Simulation summary

orthorhombic Pt-Cu-Al compound Pt6Cu5Al [Cmmm]; EAM (force field) (remark: doubtful: it relaxed to a cell whose proportions differ from the given one's by over 8%); isotropic shear modulus μ (Hill approximation): 53.53 GPa; Young's modulus (Voigt–Reuss–Hill average): 147.0 GPa; νH: 0.373; polycrystalline P-wave velocity: 4.073 km/s; transverse sound velocity vt of the polycrystalline aggregate: 1.835 km/s; Debye temperature (elastic): 260.8 K
tetragonal Hf-Pt-Zn compound HfPt9Zn2 [P4/mmm], point defect B_i (q = 0), 24-atom cell, μi = μi(pure element); DFT (r2SCAN); ΔEf: -0.2 eV
tetragonal Ta-Al compound Ta8Al [I4/mmm], point defect Vac_Ta (q = 0) (next to 1 Al and 13 Ta), periodic cell with 27 atoms; r2SCAN+SOC; density of states within about 0.4 eV of the Fermi energy: 0.938 states/eV per atom
monoclinic V-Co compound V10Co [C2/m]; hybrid DFT (HSE06) (remark: doubtful: it includes the strain energy of another functional's geometry); formation energy per atom: 0.0 eV per atom
triclinic LiC2HO2(0 1 0) slab [P-1], film 9.4 angstroms in thickness; DFT (r2SCAN); specific surface energy: 0.3 J/m^2
tetragonal strontium nickel phosphide (SrNi2P2) [I4/mmm], (1 0 0) facet, film 11.7 angstroms in thickness; DFT (PBEsol); specific surface energy: 1.1 J/m^2
BaCaSb [P4/nmm]; r2SCAN-L; density of states within about 0.2 eV of the Fermi energy: 1.643 states/eV per atom
tetragonal barium strontium ruthenium oxide (BaSrRu2O6) [I-42m], (1 0 0) facet, film 8.3 angstroms in thickness; hybrid DFT (HSE06); total magnetic moment per atom: 0.4 μB per atom
Ca2CuAu [Cmmm]; hybrid DFT (HSE06); bulk modulus: 40 GPa
tetragonal Hf-Pd-Cu compound HfPdCu [P4/nmm], point defect H_i (q = 0), 24-atom cell, μi = μi(pure element); hybrid DFT (HSE06) (remark: doubtful: it includes the strain energy of another functional's geometry); ΔEf: 0.2 eV
Ti2NbSn [P4/mmm], neutral Sn vacancy, 32-atom cell; DFT (r2SCAN); average nearest-neighbor outward relaxation at the defect site: -0.058 Å; largest displacement of a host atom: 0.091 Å
Rh-Sn compound RhSn2, (101) film, t ≈ 11 Å, outermost Sn atoms replaced with Ge; HSEsol; density of states within about 0.2 eV of the Fermi energy: 0.406 states/eV per atom